Mg3Zn3S4Se2 (space group P3m1), Al substituting for Zn (site 2 of 3), 1 in 12 by DFT (r2SCAN) -> lattice constant a 3.993 Å, lattice constant c 19.43 Å, mean distance from the doped site to its 4 nearest neighbours 2.323 Å, change in volume per atom 0.615 %